Formula	Symmetry	System	Functional	Remark	Result
amorphous HfO₂ sandwiched between two Pt(111) electrodes	-	O atom (bonded to 3 Hf at 2.00 to 2.10 Å; 3.4 Å into the amorphous HfO2 from the electrode's outer plane) in a stack	r²SCAN ΔSCF	atoms' shifts narrowly missed their lab check; one small model of the interface; the stack has a lower, rebuilt form; the shift's zero is unsure by a few tenths of an eV	oxygen 1s binding energy minus its average over the amorphous HfO₂ region 3 to 5.5 Å away from the metal -0.24 eV
monoclinic HfO2	P21/c	Si on Hf's site next to interstitial O, charge 0, on the O site with 4 Hf at 2.14 to 2.25 Å, atom: O with 1 O at 1.44 Å, 1 Si at 1.83 Å and 2 Hf at 2.30 to 2.74 Å, part of the defect	PBEsol ΔSCF on r²SCAN geometries	such values missed their lab check	O 1s BE shift referenced to the mean over O sites in the pristine host 2.53 eV
Si(001) with an overlayer of HfSiO₄	-	O atom (bonded to 2 Si at 1.61 to 1.64 Å with an angle of 134°; 0.8 Å into the amorphous HfSiO4 from the interface) in a stack	HSE06 ΔSCF	atoms' shifts narrowly missed their lab check; one small model of the interface	ΔBE(O 1s) vs. the amorphous HfSiO₄ interior mean 0.53 eV
low-density amorphous InGaZnO₄ (5.53 g/cm³)	-	O atom (of a hydroxyl; neighbours Zn at 1.91 Å (which has 4 O), Zn at 1.97 Å (3 O); H at 1.002 Å; 1.0 Å from the defect) at interstitial H (charge -1; as a hydroxyl; nearest metals Zn at 2.4 Å, Zn at 2.5 Å, Zn at 2.7 Å, In at 3.2 Å and Ga at 3.3 Å)	HSE06 ΔSCF on r²SCAN geometries	a learned potential made the glass; it may ionize in a larger cell; metals trap two of the electrons, and in HSE06 such forms are almost never as stable as charge +1; includes a lasting rearrangement of the glass; without the cell's charged background, about 0.2 eV higher per unit of positive charge	O 1s XPS binding energy shift vs. the mean over O atoms in the defect-free film 0.37 eV
amorphous Al2O3 between Mo(110) electrodes with 6.2 more O per nm²	-	O atom (bonded to 3 Al at 1.73 to 1.95 Å; 3.4 Å into the amorphous Al2O3 from the electrode's outer plane) in a stack	PBEsol ΔSCF on r²SCAN geometries	atoms' shifts narrowly missed their lab check; one small model of the interface; the stack has a lower, rebuilt form; the shift's zero is unsure by a few tenths of an eV	oxygen 1s binding energy minus its average over the amorphous Al₂O₃ region 3 to 5.5 Å away from the metal -0.44 eV; O 1s BE shift excluding final-state screening, referenced to the mean line of the amorphous Al₂O₃ region 3 to 5.5 Å from the metal -0.55 eV; ΔBE(O 1s) from final-state screening (vs. a-Al₂O₃ average at 3–5.5 Å from the metal) 0.11 eV
zircon (ZrSiO₄)	-	silicon–oxygen divacancy (V_Si–V_O), charge -2, atom: O with 2 Zr at 1.97 to 1.98 Å, 1.8 Å from the defect	r²SCAN ΔSCF	such values missed their lab check	ΔEB(O 1s) relative to the perfect crystal -2.36 eV; O 1s BE shift due to initial-state effects, relative to the perfect lattice -1.64 eV; core-hole screening component of the oxygen 1s XPS chemical shift vs. the defect-free crystal -0.72 eV
a-HfO₂-coated a-Al₂O₃	-	O atom (bonded to 3 Hf at 2.03 to 2.12 Å; 2.8 Å from the defect's centre; 5.8 Å into the amorphous HfO2 from the interface) at interstitial H (charge -1; 4.2 Å into the amorphous HfO2 from the interface) in a stack	PBEsol ΔSCF on HSE06 geometries	atoms' shifts narrowly missed their lab check; one small model of the interface; includes a wider rearrangement of the stack	O 1s core-level shift with respect to the mean binding energy in the interior of a-HfO₂ without the defect -0.26 eV; O 1s initial-state shift with respect to the average binding energy in the interior of the amorphous HfO₂ without the defect -0.31 eV; O 1s binding energy shift arising from final-state effects, relative to the average line inside the amorphous HfO₂ in the absence of the defect 0.05 eV
alpha-quartz silicon dioxide	-	defect pair of an interstitial Na atom and a C substitutional on Si (Naᵢ–C_Si), charge +1, atom: O with 1 C at 1.42 Å, 1 Si at 1.67 Å and 1 Na at 2.25 Å, 1.4 Å from the defect	PBEsol ΔSCF on r²SCAN geometries	such values missed their lab check	ΔEB(O 1s) relative to the perfect crystal 1.46 eV
In-Ga-Zn oxide (amorphous, 5:1:6 metal atomic ratio)	-	O atom (of a hydroxyl; neighbours Zn at 2.09 Å (which has 5 O), In at 2.13 Å (6 O); H at 0.978 Å; 0.98 Å from the defect) at interstitial H (charge -1; as a hydroxyl; nearest metals In at 2.5 Å, In at 2.6 Å, Zn at 2.6 Å, Zn at 2.7 Å and In at 2.9 Å)	HSE06 ΔSCF on r²SCAN geometries	a learned potential made the glass; it may ionize in a larger cell; metals trap two of the electrons, and in HSE06 such forms are almost never as stable as charge +1; includes a lasting rearrangement of the glass; without the cell's charged background, about 0.2 eV higher per unit of positive charge	O 1s XPS binding energy shift vs. the mean over O atoms in the defect-free film 0.28 eV
In-Ga-Zn oxide (amorphous, 1:3:6 metal atomic ratio)	-	O atom (neighbours Ga at 1.82 Å (which has 4 O), Zn at 1.98 Å (4 O), Zn at 2.16 Å (4 O), Zn at 2.19 Å (5 O); 2.8 Å from the defect) at an O vacancy holding one H (charge +1; as H on metal; the missing O was bonded to 2 Ga and 2 Zn; nearest metals Ga at 1.9 Å, Zn at 2.1 Å, Zn at 2.5 Å, Ga at 3.0 Å and Zn at 3.1 Å)	LAK ΔSCF on r²SCAN geometries	not checked against measurements; a learned potential made the glass; without the cell's charged background, about 0.2 eV higher per unit of positive charge	O 1s XPS binding energy shift vs. the mean over O atoms in the defect-free film -0.24 eV
In-Ga-Zn oxide (amorphous, 1:1:2 metal atomic ratio)	-	O atom (neighbours Ga at 1.82 Å (which has 4 O), Ga at 1.86 Å (4 O), Ga at 2.26 Å (6 O); 3.68 Å from the defect) at an O vacancy holding one H (charge +1; as H on metal; the missing O was bonded to 1 In and 2 Zn; nearest metals Zn at 1.8 Å, In at 2.0 Å, Zn at 2.8 Å, Zn at 2.9 Å and Zn at 3.0 Å)	LAK ΔSCF on r²SCAN geometries	not checked against measurements; a learned potential made the glass; without the cell's charged background, about 0.2 eV higher per unit of positive charge	O 1s XPS binding energy shift vs. the mean over O atoms in the defect-free film 0.28 eV
adsorbate-free Ge(100) with buckled Ge-Ge dimers in a p(2×2) arrangement	-	O atom (bonded to H and C, and to Ge of the surface) of intact adsorbed iPrOH, adsorption density 0.78 nm⁻²	r²SCAN ΔSCF on r²SCAN+rVV10 geometries	not checked against measurements	core-level O 1s binding-energy shift (relative to O bonded to H and C in gaseous iPrOH) -0.10 eV; initial-state part of the O 1s shift (relative to O bonded to H and C in gaseous iPrOH) 2.78 eV; final-state (screening) part of the O 1s shift (relative to O bonded to H and C in gaseous iPrOH) -2.88 eV
a-La₂O₃-coated a-HfO₂	-	O atom (bonded to 2 Hf at 2.08 Å and 1 La at 2.57 Å; 0.3 Å into the amorphous La2O3 from the interface) in a stack	PBEsol ΔSCF on HSE06 geometries	atoms' shifts narrowly missed their lab check; one small model of the interface	ΔBE(O 1s) vs. the amorphous La₂O₃ interior mean 0.84 eV; O 1s BE shift due to initial-state effects, relative to the average BE inside the a-La₂O₃ layer 0.67 eV; final-state part of the O 1s CLS (vs. a-La₂O₃ interior mean) 0.17 eV
monoclinic gallia	-	defect pair of an O vacancy and a N substitutional on O (V_O–N_O), charge -1, on the O site with 3 Ga at 1.84 to 1.94 Å and the O site with 4 Ga at 1.87 to 2.07 Å, atom: O with 4 Ga at 1.85 to 2.14 Å, 2.7 Å from the defect	r²SCAN ΔSCF	such values missed their lab check	O 1s core-level shift relative to the same site in the perfect crystal -0.63 eV; O 1s BE shift referenced to the mean over O sites in the pristine host -0.53 eV; initial-state term of ΔEB(O 1s) (defective minus perfect crystal, same site) -0.60 eV; final-state contribution to the O 1s core-level shift relative to the same site in the perfect crystal -0.03 eV
In-Ga-Zn oxide (amorphous, 4:2:3 metal atomic ratio)	-	O atom (neighbours Ga at 1.86 Å (which has 4 O), In at 2.18 Å (6 O), In at 2.18 Å (6 O)), non-defective cell, melt-quench realization 5	HSE06 ΔSCF on r²SCAN geometries	not checked against measurements; a learned potential made the glass	O 1s XPS binding energy shift vs. the mean over O atoms in the defect-free film 0.25 eV
amorphous In-Ga-Zn oxide (In:Ga:Zn = 2:2:1)	-	O atom (neighbours Ga at 1.94 Å (which has 5 O), In at 2.05 Å (4 O), In at 2.17 Å (6 O), In at 2.34 Å (6 O)), defect-free, quenched sample 7	LAK ΔSCF on r²SCAN geometries	not checked against measurements; a learned potential made the glass	O 1s XPS binding energy shift vs. the mean over O atoms in the defect-free film 0.46 eV
a-HfO₂-coated a-In₃GaZn₂O₈	-	O atom (bonded to 1 Ga at 1.91 Å, 1 In at 2.16 Å and 1 Hf at 2.27 Å; 2.9 Å from the defect's centre; 2.1 Å into the amorphous In3GaZn2O8 from the interface) at N on O's site with added H (charge 0; 2.4 Å into the amorphous In3GaZn2O8 from the interface) in a stack	PBEsol ΔSCF on HSE06 geometries	atoms' shifts narrowly missed their lab check; one small model of the interface; a lower structure may be missing	O 1s core-level shift with respect to the mean binding energy in the interior of a-In₃GaZn₂O₈ without the defect -0.17 eV; O 1s initial-state shift with respect to the average binding energy in the interior of the amorphous In₃GaZn₂O₈ without the defect -0.05 eV; O 1s binding energy shift arising from final-state effects, relative to the average line inside the amorphous In₃GaZn₂O₈ in the absence of the defect -0.12 eV
amorphous ternary oxide containing gallium and zinc in a mole ratio of 1 to 1	-	O atom (of a hydroxyl; neighbours Ga at 1.85 Å (which has 4 O), Zn at 2.03 Å (4 O), Zn at 2.47 Å (3 O); H at 0.977 Å; 0.98 Å from the defect) at interstitial H (charge -1; as a hydroxyl; nearest metals Ga at 2.5 Å, Ga at 2.5 Å, Zn at 2.5 Å, Zn at 2.6 Å and Zn at 2.8 Å)	LAK ΔSCF on r²SCAN geometries	a learned potential made the glass; metals trap two of the electrons, and in HSE06 such forms are almost never as stable as charge +1; without the cell's charged background, about 0.2 eV higher per unit of positive charge	O 1s XPS binding energy shift vs. the mean over O atoms in the defect-free film 0.98 eV
amorphous HfO2 on amorphous SiO2	-	O atom (bonded to 1 Si at 1.62 Å and 1 Hf at 1.97 Å with an angle of 132°; 2.4 Å from the defect's centre; 1.5 Å into the amorphous SiO2 from the interface) at interstitial H (charge -1; 2.3 Å into the amorphous SiO2 from the interface) in a stack	PBEsol ΔSCF on HSE06 geometries	atoms' shifts narrowly missed their lab check; one small model of the interface	O 1s chemical shift relative to the same atom in the absence of the defect -2.18 eV; O 1s initial-state shift referenced to the same atom without the defect -1.96 eV; O 1s ΔBE, final-state part (with defect minus without, same atom) -0.22 eV
TiN(001)/a-SiO₂/TiN(001) MIM structure with 1.7 added oxygen atoms per nm²	-	O atom (bonded to 2 Si at 1.62 to 1.71 Å with an angle of 96°; 2.6 Å from the defect's centre; 3.8 Å into the amorphous SiO2 from the electrode's outer plane) at interstitial O (2.0 Å into the amorphous SiO2 from the electrode's outer plane) in a stack	PBEsol ΔSCF on r²SCAN geometries	atoms' shifts narrowly missed their lab check; one small model of the interface; the shift's zero is unsure by a few tenths of an eV	O 1s core-level shift relative to the mean binding energy 3 to 5.5 Å from the metal in defect-free amorphous SiO₂ -1.30 eV; initial-state O 1s binding-energy shift with respect to the mean peak position 3–5.5 Å from the metal in amorphous SiO₂ without the defect -1.06 eV; O 1s core-level shift due to final-state effects, taking as reference the mean line 3 to 5.5 Å from the metal in the defect-free amorphous SiO₂ layer -0.24 eV
a-Hf₀.₅Zr₀.₅O₂-coated a-SiO₂	-	O atom (bonded to 3 Hf at 2.00 to 2.19 Å; 4.4 Å into the amorphous Hf0.5Zr0.5O2 from the interface) in a stack	PBEsol ΔSCF on HSE06 geometries	atoms' shifts narrowly missed their lab check; one small model of the interface	ΔBE(O 1s) vs. the amorphous Hf₀.₅Zr₀.₅O₂ interior mean -0.35 eV; O 1s BE shift due to initial-state effects, relative to the average BE inside the a-Hf₀.₅Zr₀.₅O₂ layer -0.45 eV; final-state part of the O 1s CLS (vs. a-Hf₀.₅Zr₀.₅O₂ interior mean) 0.10 eV
a-Al₂O₃-coated a-InGaZnO₄	-	O atom (bonded to 1 H at 0.99 Å, 1 Zn at 2.04 Å and 2 In at 2.22 to 2.30 Å; bonded to the added H; 2.9 Å into the amorphous InGaZnO4 from the interface) at an O vacancy with added NH (charge +2; 1.4 Å into the amorphous InGaZnO4 from the interface) in a stack	HSE06 ΔSCF	atoms' shifts narrowly missed their lab check; one small model of the interface; includes a wider rearrangement of the stack; the passivant doesn't stay bonded at the defect	O 1s core-level shift with respect to the mean binding energy in the interior of a-InGaZnO₄ without the defect 1.51 eV
monoclinic zirconium oxide	No. 14	defect pair of an O vacancy and a Ge substitutional on Zr (V_O–Ge_Zr), charge 0, on the O site with 3 Zr at 2.05 to 2.16 Å, atom: O with 1 Ge at 1.97 Å and 2 Zr at 2.03 to 2.06 Å, 2.0 Å from the defect	PBEsol ΔSCF on r²SCAN geometries	such values missed their lab check	O 1s core-level shift relative to the same site in the perfect crystal 0.14 eV; O 1s BE shift referenced to the mean over O sites in the pristine host -0.08 eV
Ge(001) with an overlayer of Al₂O₃	-	O atom (bonded to 4 Al at 1.82 to 1.96 Å; 2.7 Å into the amorphous Al2O3 from the interface) in a stack	PBEsol ΔSCF on HSE06 geometries	atoms' shifts narrowly missed their lab check; one small model of the interface	ΔBE(O 1s) vs. the amorphous Al₂O₃ interior mean 0.71 eV; O 1s BE shift due to initial-state effects, relative to the average BE inside the a-Al₂O₃ layer 0.81 eV; final-state part of the O 1s CLS (vs. a-Al₂O₃ interior mean) -0.10 eV